Computed values

Calculations on MgWO4(010)/BaNiO3(11-20) with r2SCAN+rVV10 with HSE06 band edges yield a valence offset (film less substrate) of -0.17 eV and a conduction offset (film less substrate) of 1.45 eV.